At the r²SCAN level, CoNi5Si3 (#38) shows a volume of 10.7 Å³ per atom.
According to PBEsol+DMFT at 600 K with no U on the anions, h-YMnO3 (#185) (double counting: following, bands: pbesol, kelvin: 600) has a magnetic ions' share of the states at the poorer edge of the gap by DMFT, taken as 0 if there is no gap or a wide band sets it of 55 %.
According to r²SCAN, Hf2Mn3Si (#194) has a bulk modulus of 112 GPa.
According to r²SCAN, Zr2Mn3Be14 (#166) has a bulk modulus of 116 GPa.